DFT results

| Formula | Symmetry | Functional | Density of states within about 0.2 eV of the Fermi level [states/eV per atom] |
|---|---|---|---|
| Ca2Cu2SiGe | P-6m2 | LDA | 0.785 |